DFT results

Formula & Symmetry & System & Theory & Result \\
\hline
ScCo3B2 & P6/mmm & - & r²SCAN & formation energy -0.46 eV/atom \\
NdTeF & P4/nmm & face: (0 0 1) & r²SCAN+rVV10 & mean surface energy of the equilibrium shape 0.58 J/m²; share of the equilibrium shape on its main form of face 41 %; flatness of the equilibrium shape 1.88; elongation of the equilibrium shape 1; sphericity of the equilibrium shape 0.84; formation energy of a 5 nm particle -2.825 eV per atom \\
lanthanum gallium selenide La$_2$GaSe & Cmcm, #63 & (010) surface plane & PBEsol & surface energy 0.59 J/m2 \\
scandium aluminum nitride Sc$_3$AlN$_4$ & R$\bar{3}$m, #166 & - & HSE06 & formation energy -1.83 eV/atom \\
Sr2ZrSiO6 & Fm-3m & - & DD-r²SCANH with spin-orbit coupling & calculated band gap 6.55 eV \\
Pb16PdZr3Ti12O48 & I4mm & - & r²SCANh & calculated band gap 2.23 eV \\
cesium lanthanum iridium silicide Cs$_2$La$_4$IrSi$_{11}$ & P$\bar{6}$m2, #187 & - & r²SCAN & shear modulus 41 GPa; Young's modulus 100 GPa \\
La2CuO4 & Cmce & (110) surface & r²SCAN+U+rVV10 & surface energy 1.31 J/m2 \\
tantalum sulfide Ta$_2$S & P2/c, #13 & (100) surface plane & r²SCAN & surface energy 0.71 J/m2 \\
CsTlZnB$_2$O$_5$ & P1, #1 & - & r²SCAN & elongation of the equilibrium shape 1.42; share of the equilibrium shape on its main form of face 51 % \\
niobium germanide NbGe & P2$_1$3, #198 & - & r²SCAN & formation energy -0.39 eV/atom \\
CdP$_2$O$_6$N$_2$H$_6$ & P$\bar{3}$, #147 & - & r²SCAN+D4 & density 3.16 g/cm³; energy above competing phases 18 meV/atom \\